Simulation summary

Cr2PbK2O8 in #166 was studied in r2SCAN meta-GGA, where its hydrostatic pressure coefficient of the energy gap equals 5.4 meV/GPa, its calculated volume deformation potential of the band gap a_V equals -0.25 eV, its calculated direct-gap volume deformation potential a_V equals 1.69 eV and its bulk modulus B equals 45.8 GPa. Within r2SCAN meta-GGA, TaZr5 in #8 is found to have a stiffness matrix element C44 of 46.8 GPa, a stiffness matrix element C55 of 37.2 GPa, a stiffness matrix element C66 of 39.1 GPa, a stiffness matrix element C15 of -2.9 GPa, a stiffness matrix element C25 of -5.9 GPa and a stiffness matrix element C35 of -0.6 GPa. Ni3Ta2B2 in #65 was studied in r2SCAN meta-GGA, where its magnitude of C_Q(B) equals 0.114 MHz and its highest B NQR frequency equals 0.061 MHz. Within r2SCAN meta-GGA, ReGd2O5 in #85 is found to have a B_0 of 145 GPa.